Simulation summary

compound	symmetry	theory	result
rhombohedral HfNb(PO4)3	#161	r2SCAN meta-GGA	avg. Bader vol. (Hf) 9.8 Å^3; avg. Bader vol. (Nb) 8.9 Å^3; avg. Bader vol. (P) 2.8 Å^3; avg. Bader vol. (O) 16.7 Å^3
rhombohedral calcium plutonium oxide (Ca3PuO6)	#148	r2SCAN meta-GGA	average electron effective mass 44.00 m₀
orthorhombic Ni2Ir intermetallic	#71	r2SCAN meta-GGA	μ_0M_s 0.79 T; spin polarization P at the Fermi energy -24 %
tetragonal calcium iridium aluminum silicide (CaIr2AlSi)	#129	r2SCAN meta-GGA	g(EF) 0.30 per eV per atom
triclinic C6H2O2N2Cl2	#2	r2SCAN+rVV10	dNN(C–H) 1.08 Å; dNN(O–N) 1.21 Å; dNN(C–N) 1.32 Å; shortest C–C distance 1.37 Å; dNN(C–Cl) 1.71 Å
orthorhombic Mn6Co5Ga intermetallic	#65	r2SCAN meta-GGA	mean net atomic charge of Mn from Bader analysis 0.44 e; mean net atomic charge of Co from Bader analysis -0.45 e; mean net atomic charge of Ga from Bader analysis -0.39 e
tetragonal V5Ru4Rh intermetallic	#123	r2SCAN meta-GGA	L* 80; a* value 4; CIELAB b* -3; chroma in the CIE L*a*b* colour space 5
tetragonal TiNi12 intermetallic	#139	r2SCAN meta-GGA	μ_0M_s 0.49 T; spin polarization P at the Fermi energy -68 %
K2PtH6	Fm-3m	r2SCAN meta-GGA	rigidity modulus 10.0 GPa; Young's modulus E 25.3 GPa; lateral contraction ratio ν 0.27; theoretical density 3.47 g/cm^3; bulk modulus of elasticity 18.3 GPa; universal elastic anisotropy index 0.01
tetragonal barium magnesium aluminum germanide (Ba2MgAl3Ge4)	#115	r2SCAN meta-GGA	plasma frequency 4.84 eV; rms electron group velocity at EF 8.85 ×10⁵ m/s; resistivity–mean free path product (ρλ) 20.8 ×10⁻¹⁶ Ω m²; minimum plasma frequency 1.02 eV; highest plasma frequency ωp in any direction 5.88 eV; resistivity scaling figure of merit ρλ for the best axis 14.3 ×10⁻¹⁶ Ω m²
monoclinic FeCuZn4 intermetallic	#12	r2SCAN meta-GGA	plasma frequency 5.01 eV; rms electron group velocity at EF 6.18 ×10⁵ m/s; resistivity–mean free path product (ρλ) 13.6 ×10⁻¹⁶ Ω m²; minimum plasma frequency 4.36 eV; highest plasma frequency ωp in any direction 5.90 eV; resistivity scaling figure of merit ρλ for the best axis 11.2 ×10⁻¹⁶ Ω m²
monoclinic lithium cobalt chromium oxide (Li2CoCrO4)	#10	r2SCAN+U	dNN(Co–O) 1.94 Å; dNN(Cr–O) 1.98 Å; dNN(Li–O) 2.08 Å